crystal	system	functional	remark	result
H-decorated V_O near the interface between the (100) face of orthorhombic Hf0.5Zr0.5O2 and amorphous SiO2	1.8 Å deep in the o-phase Hf0.5Zr0.5O2, relative to interface 1	r2SCAN	one site in one model; the passivant doesn't stay bonded at the defect; its depth differs with its charge; this method missed its lab check	O–H separation at charge state +3 0.975 angstrom; harmonic wavenumber of the O-H stretching vibration for charge state +3 3573 1/cm; anharmonically corrected O-H stretching frequency, q = +3 3358 1/cm; harmonic O–D stretching frequency, charge state +3 2601 1/cm; anharmonic O-D LVM wavenumber, q = +3 2488 1/cm
a Si dangling bond (backed by two Si and one Ge) with added OH near the interface of SiO2 on Si0.5Ge0.5(001) strained to Si	0.8 Å into the Si0.5Ge0.5 from interface 2	r2SCAN	one site in one model; its depth differs with its charge; this method missed its lab check	O–H separation at charge state 0 0.965 angstrom; harmonic wavenumber of the O-H stretching vibration for charge state 0 3774 1/cm; anharmonically corrected O-H stretching frequency, q = 0 3601 1/cm; harmonic O–D stretching frequency, charge state 0 2747 1/cm; anharmonic O-D LVM wavenumber, q = 0 2655 1/cm